Calculated properties

orthorhombic YNi5Sn2 intermetallic (space group Immm, orthorhombic) by DFT (r2SCAN) -> mean Bader basin volume (Y) 15.4 Å³, mean Bader basin volume (Ni) 14.1 Å³, mean Bader basin volume (Sn) 20.2 Å³